With PW91, we obtain for MgSc6HfO12 (C2) a harmonic average of the effective mass of holes over crystal directions of 2.916 m_e.